Computed values

formula; symmetry; theory; remark; compression modulus [GPa]
Ag7Cu; Fm-3m; PBEsol; -; 123
Mo₃TiS₄Te₄; P3m1, #156; HSE06+D3(BJ); -; 62
Al₃Cu₂PdZr₃; P-62m, #189; PBEsol; -; 138
ZrHfLu₂N₂O₄; C2, #5; MACE-MPA-0+D3(BJ) (machine-learned potential); -; 177
K₆O₂Se; P-31m, #162; SevenNet-l3i5 (machine-learned potential); -; 24
RuIrGe; P-62m, #189; SevenNet-l3i5 (machine-learned potential); doubtful: the cell is unstable against strain in DFT; 231
AlCuY₂; Fm-3m, #225; PBEsol; -; 70
Pd₂PtMg; P4/mmm, #123; PET-OMAD-S (machine-learned potential); -; 171